Simulation summary

formula  system  method  remark  shortest adsorbate–surface Zn–Ni distance [Å]  largest change in d(Zn–C) from the free to the adsorbed molecule [Å]
ZnEt2 adsorbate on clean NiO(100)  undissociated, 0.73 molecules/nm²  r2SCAN+rVV10  no Hubbard U  2.48  0.049